Al₂CaSe₃S (Ccc2, #37); r2SCAN meta-GGA; calculated energy gap: 3.69 eV
Ca2GaIO6 (R3); r2SCAN meta-GGA (remark: without LO-TO splitting); highest Γ-point phonon frequency: 715 cm⁻¹